DFT results

DFT-r2SCAN predicts that CaY2NS2 (P-3m1) has a formation energy from the elements of -2.18 eV per atom. DD-RSH-CAM with spin-orbit coupling predicts that ilmenite-type ZnGeO3 (R-3) has a theoretical band gap E_g of 5.83 eV. r2SCAN+rVV10 predicts that CuCd2GaTe4 (I-42m) has an A({001})/A_total from the Wulff construction of 1.4 %. DFT-r2SCAN predicts that WMoSi4 (101) (P4/mmm) has a work function Φ of 5.10 eV.